Computed values

At the ωB97X-D3(BJ) level, an intermediate formed when MoO2F2 undergoes gas-phase ligand exchange with AlH3 to yield MoH(O)2F and AlH2F (singlet, both breaking and forming bonds present) shows an aluminum–fluorine distance for the bond that the reaction forms of 1.78 angstrom and an aluminum-fluorine bond order from Mayer analysis for the bond that the reaction forms of 0.64.
At the ωB97X-D3(BJ) level, an intermediate formed when NbF5 undergoes gas-phase ligand exchange with Al(CH3)3 to yield Nb(CH3)F4 and Al(CH3)2F (singlet, both breaking and forming bonds present) shows an aluminum–fluorine distance for the bond that the reaction forms of 1.80 angstrom and an aluminum-fluorine bond order from Mayer analysis for the bond that the reaction forms of 0.58.